Calculated properties

At the PBE level, Fe₅Ir₃ [Im3̄m] shows a magnetic moment per atom of 0.00 μB/atom.

According to r²SCAN+rVV10, BaZrF₆ [P6₃/m] has a theoretical density of 3.92 g/cc, a signed distance to the hull of all other phases (positive above) of 122 meV per atom and a cohesive energy E_c of 5.79 eV/atom.